First-principles data

CdHgAsBr in Pmma, nanosheet, 1-layer by LDA => VBM depth below vacuum 5.6 eV
SrSnS$_{2}$F in P4/nmm, (100) facet, thickness t = 7.8 Å by HSE06 => VBM depth below vacuum 5.7 eV